{"compound": "B6 Nb2 V1", "space_group": "P6/mmm", "method": "r²SCAN", "magnitude of the V quadrupole coupling constant [MHz]": 1.75, "highest nuclear quadrupole resonance frequency of vanadium [MHz]": 0.374}
{"compound": "ordered Hf0.5Zr0.5Pd", "space_group": "Pmc2_1", "method": "r²SCAN", "magnitude of the Zr quadrupole coupling constant [MHz]": 28.4, "highest nuclear quadrupole resonance frequency of zirconium [MHz]": 7.95}
{"compound": "B3 Ba3 O9 V1", "space_group": "R-3", "method": "r²SCAN+U", "magnitude of the B quadrupole coupling constant [MHz]": 2.64, "highest nuclear quadrupole resonance frequency of boron [MHz]": 1.33}
{"compound": "H3 Na2 Rb1", "space_group": "Immm", "method": "r²SCAN", "magnitude of the Na quadrupole coupling constant [MHz]": 0.830, "highest nuclear quadrupole resonance frequency of sodium [MHz]": 0.415}
{"compound": "Al3 Pd2 Pt1 Zr3", "space_group": "P-62m", "method": "r²SCAN", "magnitude of the Pd quadrupole coupling constant [MHz]": 223, "highest nuclear quadrupole resonance frequency of palladium [MHz]": 66.8, "main component V_zz of the EFG tensor at Al [×10²¹ V/m²]": 0.83, "(V_xx − V_yy)/V_zz at the Al site": 0.52, "magnitude of the Al quadrupole coupling constant [MHz]": 2.94, "highest nuclear quadrupole resonance frequency of aluminum [MHz]": 0.841}
{"compound": "Ba1 F11 Na1 Zr2", "space_group": "I4_1/a", "method": "r²SCAN", "magnitude of the Ba quadrupole coupling constant [MHz]": 33.7, "highest nuclear quadrupole resonance frequency of barium [MHz]": 19.3, "main component V_zz of the EFG tensor at Zr [×10²¹ V/m²]": 8.17, "(V_xx − V_yy)/V_zz at the Zr site": 0.33, "magnitude of the Zr quadrupole coupling constant [MHz]": 34.8, "highest nuclear quadrupole resonance frequency of zirconium [MHz]": 10.2}
{"compound": "BaMgAg2In", "space_group": "I-4m2", "method": "r²SCAN", "magnitude of the Mg quadrupole coupling constant [MHz]": 1.69, "highest nuclear quadrupole resonance frequency of magnesium [MHz]": 0.507, "main component V_zz of the EFG tensor at Ag [×10²¹ V/m²]": 7.37, "(V_xx − V_yy)/V_zz at the Ag site": 0.43, "main component V_zz of the EFG tensor at In [×10²¹ V/m²]": -5.45, "(V_xx − V_yy)/V_zz at the In site": 0.00}
{"compound": "Cl4 La1 Li1", "space_group": "I4_1/a", "method": "r²SCAN+rVV10", "magnitude of the La quadrupole coupling constant [MHz]": 12.3, "highest nuclear quadrupole resonance frequency of lanthanum [MHz]": 2.63, "main component V_zz of the EFG tensor at Cl [×10²¹ V/m²]": -5.12, "(V_xx − V_yy)/V_zz at the Cl site": 0.17, "magnitude of the Cl quadrupole coupling constant [MHz]": 10.1, "highest nuclear quadrupole resonance frequency of chlorine [MHz]": 5.08}
{"compound": "B1 Ta1 Ti2", "space_group": "Cmcm", "method": "r²SCAN", "magnitude of the Ta quadrupole coupling constant [MHz]": 1836, "highest nuclear quadrupole resonance frequency of tantalum [MHz]": 354, "main component V_zz of the EFG tensor at B [×10²¹ V/m²]": 0.32, "(V_xx − V_yy)/V_zz at the B site": 0.82, "magnitude of the B quadrupole coupling constant [MHz]": 0.312, "highest nuclear quadrupole resonance frequency of boron [MHz]": 0.173}
{"compound": "F6 Hg2 Li1 Na1", "space_group": "R-3", "method": "r²SCAN", "magnitude of the Li quadrupole coupling constant [MHz]": 0.053, "highest nuclear quadrupole resonance frequency of lithium [MHz]": 0.026, "main component V_zz of the EFG tensor at F [×10²¹ V/m²]": 8.13, "(V_xx − V_yy)/V_zz at the F site": 0.44}
{"compound": "Na1 Ni1 O6 W1 Yb1", "space_group": "P2_1", "method": "r²SCAN+U", "magnitude of the Ni quadrupole coupling constant [MHz]": 5.10, "highest nuclear quadrupole resonance frequency of nickel [MHz]": 2.65, "main component V_zz of the EFG tensor at W [×10²¹ V/m²]": 7.77, "(V_xx − V_yy)/V_zz at the W site": 0.61}
{"compound": "Au1 La2 Pd2", "space_group": "Cmmm", "method": "r²SCAN", "magnitude of the Pd quadrupole coupling constant [MHz]": 241, "highest nuclear quadrupole resonance frequency of palladium [MHz]": 64.3}
{"compound": "Mn1 Si1 Ta1", "space_group": "Pnma", "method": "r²SCAN", "magnitude of the Mn quadrupole coupling constant [MHz]": 11.6, "highest nuclear quadrupole resonance frequency of manganese [MHz]": 3.30, "main component V_zz of the EFG tensor at Si [×10²¹ V/m²]": 0.60, "(V_xx − V_yy)/V_zz at the Si site": 0.41}
{"compound": "K2Sc2USe6", "space_group": "C2/m", "method": "r²SCAN+rVV10", "magnitude of the Sc quadrupole coupling constant [MHz]": 0.658, "highest nuclear quadrupole resonance frequency of scandium [MHz]": 0.133}
{"compound": "SrYMgIn", "space_group": "P4mm", "method": "r²SCAN", "magnitude of the In quadrupole coupling constant [MHz]": 130, "highest nuclear quadrupole resonance frequency of indium [MHz]": 21.6}
{"compound": "SrGa2Al4", "space_group": "Cmmm", "method": "r²SCAN", "magnitude of the Ga quadrupole coupling constant [MHz]": 9.77, "highest nuclear quadrupole resonance frequency of gallium [MHz]": 5.15}